Calculated properties

cubic Cu₄I₃Br (space group P4̄3m, cubic) by DFT-HSE06 (remark: doubtful: it includes the strain energy of another functional's geometry) -> ΔE_mix vs. F4̄3m CuBr and F4̄3m CuI 5.279 meV/atom